First-principles data

the reaction HCHO* → CH2* + O* on Si-terminated CoSi2(111) by harmonic transition-state theory on rev-vdW-DF2 (remark: this method missed its lab check on barriers) → log10(k1/s⁻¹), forward step, T = 200 °C 7.9, log10(k1/s⁻¹), forward step, T = 300 °C 8.9, log10(k1/s⁻¹), forward step, T = 400 °C 9.5, log₁₀(k_−1/s⁻¹), reverse step, per site with θ = 1 for each reacting adsorbate, T = 300 °C 4.1, log10 of the reaction probability per gas-surface collision at 300 °C 0.0
elementary step Ni(CH3CH(CH3)NC(CH2)NCH(CH3)CH3)_ad → Ni_ad + CH3CH(CH3)NC(CH2)NCH(CH3)CH3_ad on silicon-terminated NiSi2(111) by harmonic transition-state theory on r2SCAN+rVV10//rev-vdW-DF2 (remark: the same calculation in rev-vdW-DF2 missed its lab check on barriers; no saddle was found on the path) → log10(k1/s⁻¹), forward step, T = 200 °C 11.0, log10(k1/s⁻¹), forward step, T = 300 °C 11.6, log10(k1/s⁻¹), forward step, T = 400 °C 12.0, log₁₀(k_−1/s⁻¹), reverse step, per site with θ = 1 for each reacting adsorbate, T = 300 °C 8.3
the reaction WO(OH)* → WO2* + H* on W(110) by harmonic transition-state theory on rev-vdW-DF2 (remark: this method missed its lab check on barriers) → log10(k1/s⁻¹), forward step, T = 200 °C 7.5, log10(k1/s⁻¹), forward step, T = 300 °C 8.5, log10(k1/s⁻¹), forward step, T = 400 °C 9.2, log₁₀(k_−1/s⁻¹), reverse step, per site with θ = 1 for each reacting adsorbate, T = 300 °C 1.5
reaction Al(CH3)(Cp)* → Al(Cp)* + CH3* on Al/Rh-terminated RhAl(110) by harmonic transition-state theory on optB88-vdW//rev-vdW-DF2 (remark: the same calculation in rev-vdW-DF2 missed its lab check on barriers) → log10(k1/s⁻¹), forward step, T = 200 °C 3.2, log10(k1/s⁻¹), forward step, T = 300 °C 5.1, log10(k1/s⁻¹), forward step, T = 400 °C 6.4, log₁₀(k_−1/s⁻¹), reverse step, per site with θ = 1 for each reacting adsorbate, T = 300 °C 5.8
COH* → OH* + C* step on the tetragonal WSi2(112) surface with Si termination by harmonic transition-state theory on rev-vdW-DF2 (remark: this method missed its lab check on barriers; the surface itself rearranges) → log10(k1/s⁻¹), forward step, T = 200 °C 2.8, log10(k1/s⁻¹), forward step, T = 300 °C 4.5, log10(k1/s⁻¹), forward step, T = 400 °C 5.7, log₁₀(k_−1/s⁻¹), reverse step, per site with θ = 1 for each reacting adsorbate, T = 300 °C -5.7
decomposition of surface-bound SiClI to SiCl* and I* on Ru/Si-terminated CsCl-type RuSi (110) by harmonic transition-state theory on r2SCAN+rVV10//rev-vdW-DF2 (remark: the same calculation in rev-vdW-DF2 missed its lab check on barriers) → log10(k1/s⁻¹), forward step, T = 200 °C 11.9, log10(k1/s⁻¹), forward step, T = 300 °C 12.0, log10(k1/s⁻¹), forward step, T = 400 °C 12.0, log₁₀(k_−1/s⁻¹), reverse step, per site with θ = 1 for each reacting adsorbate, T = 300 °C 7.8
SiH3CH3(a) → SiH2CH3(a) + H(a) on the Si-terminated (111) face of TiSi2, Strukturbericht C54 by harmonic transition-state theory on RPBE//rev-vdW-DF2 (remark: only an estimate, as no saddle converged; the reactant is unbound in this method, so this means little) → log10(k1/s⁻¹), forward step, T = 200 °C 11.2, log10(k1/s⁻¹), forward step, T = 300 °C 11.3, log10(k1/s⁻¹), forward step, T = 400 °C 11.3
the reaction CH2C(CH)C(CH2)CH2* → CH2C(C)C(CH2)CH2* + H* on Al-terminated RuAl(100) by harmonic transition-state theory on optB88-vdW//rev-vdW-DF2 (remark: the same calculation in rev-vdW-DF2 missed its lab check on barriers) → log10(k1/s⁻¹), forward step, T = 200 °C -1.7, log10(k1/s⁻¹), forward step, T = 300 °C 1.0, log10(k1/s⁻¹), forward step, T = 400 °C 2.8, log₁₀(k_−1/s⁻¹), reverse step, per site with θ = 1 for each reacting adsorbate, T = 300 °C 5.8
reaction Co(CH3NC(CH3)NCH2)* → Co* + CH3NC(CH3)NCH2* on Co/Si-terminated CoSi(100) precovered with 6.8 SiCl per nm², 1.17 nm² of surface per periodic cell by harmonic transition-state theory on optB88-vdW//rev-vdW-DF2 (remark: the same calculation in rev-vdW-DF2 missed its lab check on clean surfaces' barriers; the layer has a lower arrangement that the search missed; the saddle has no imaginary mode on a rigid slab; the layer rearranges into a lower form than its reference) → log10(k1/s⁻¹), forward step, T = 200 °C 10.1, log10(k1/s⁻¹), forward step, T = 300 °C 10.5, log10(k1/s⁻¹), forward step, T = 400 °C 10.9
reaction Ru(Me-amd)2(CO)2* → Ru(CH3NC(CH3)NCH2)(Me-amd)(CO)2* + H* on Ru(0001) precovered with 10.1 H per nm², 1.59 nm² cell, Me-amd: N,N'-dimethylacetamidinate by harmonic transition-state theory on rev-vdW-DF2 (remark: this method missed its lab check on clean surfaces' barriers; the search may have missed a lower arrangement of the layer; may be too fast, as any rise to the separated fragments isn't counted) → log10(k1/s⁻¹), forward step, T = 200 °C 4.7, log10(k1/s⁻¹), forward step, T = 300 °C 6.0, log10(k1/s⁻¹), forward step, T = 400 °C 7.0
reaction CO* → C* + O* on Mo/Si-terminated tetragonal MoSi2(110) by harmonic transition-state theory on rev-vdW-DF2 (remark: this method missed its lab check on barriers; a much lower path may exist) → log10(k1/s⁻¹), forward step, T = 200 °C -5.9, log10(k1/s⁻¹), forward step, T = 300 °C -2.9, log10(k1/s⁻¹), forward step, T = 400 °C -0.7, log₁₀(k_−1/s⁻¹), reverse step, per site with θ = 1 for each reacting adsorbate, T = 300 °C -5.0, log10 of the reaction probability per gas-surface collision at 300 °C -1.2
AlH(CH3)2Br* + TiBr3* -> Ti(CH3)Br3* + AlH(CH3)Br* on γ-TiAl(110) with Al termination by harmonic transition-state theory on rev-vdW-DF2 (remark: this method missed its lab check on barriers; a bond is so stretched that an adsorbate may be little more than its pieces; the path may rise further; the barrier may be far too high, as the path may not begin at the reactant's lowest pose; only an estimate, as no saddle converged) → log10(kf/s⁻¹) at 200 °C, per site at unit coverages 7.6, log10(kf/s⁻¹) at 300 °C, per site at unit coverages 8.3, log10(kf/s⁻¹) at 400 °C, per site at unit coverages 8.8
HI* dissociation to H* and I* on the Al-terminated Al3Ti(110) surface by harmonic transition-state theory on optB88-vdW//rev-vdW-DF2 (remark: the same calculation in rev-vdW-DF2 missed its lab check on barriers; the saddle has no imaginary mode on a rigid slab) → log10(k1/s⁻¹), forward step, T = 200 °C 12.4, log10(k1/s⁻¹), forward step, T = 300 °C 12.3, log10(k1/s⁻¹), forward step, T = 400 °C 12.3, log₁₀(k_−1/s⁻¹), reverse step, per site with θ = 1 for each reacting adsorbate, T = 300 °C 0.7, log10 of the reaction probability per gas-surface collision at 300 °C -0.1
AlHCl* dissociation to AlCl* + H* at the (111) surface of copper by harmonic transition-state theory on optB88-vdW//rev-vdW-DF2 (remark: the same calculation in rev-vdW-DF2 missed its lab check on barriers) → log10(k1/s⁻¹), forward step, T = 200 °C 12.6, log10(k1/s⁻¹), forward step, T = 300 °C 12.7, log10(k1/s⁻¹), forward step, T = 400 °C 12.7, log₁₀(k_−1/s⁻¹), reverse step, per site with θ = 1 for each reacting adsorbate, T = 300 °C 10.8
the reaction Al(C2H5)3* + ScCp2Cl* → Al(C2H5)3Cl* + ScCp2* on Al/Sc-terminated Al3Sc(111) by harmonic transition-state theory on rev-vdW-DF2 (remark: this method missed its lab check on barriers) → log10(kf/s⁻¹) at 200 °C, per site at unit coverages 4.6, log10(kf/s⁻¹) at 300 °C, per site at unit coverages 6.1, log10(kf/s⁻¹) at 400 °C, per site at unit coverages 7.1, log₁₀(k_−1/s⁻¹), reverse step, per site with θ = 1 for each reacting adsorbate, T = 300 °C 9.7
Ta(NH)Cl2* decomposition to TaCl2* and NH* over the N-terminated (10-11) facet of epsilon-TaN by harmonic transition-state theory on rev-vdW-DF2 (remark: this method missed its lab check on barriers; the saddle has no imaginary mode on a rigid slab; the barrier may be far too high, as the path may not begin at the reactant's lowest pose) → log10(k1/s⁻¹), forward step, T = 200 °C 2.7, log10(k1/s⁻¹), forward step, T = 300 °C 4.4, log10(k1/s⁻¹), forward step, T = 400 °C 5.6, log₁₀(k_−1/s⁻¹), reverse step, per site with θ = 1 for each reacting adsorbate, T = 300 °C 8.0